First-principles data

ordered In0.2Ga0.2Al0.6As in R3m, (11-20)-oriented surface, 8.2 Å thick layer by HSE06 => ionization potential 5.61 eV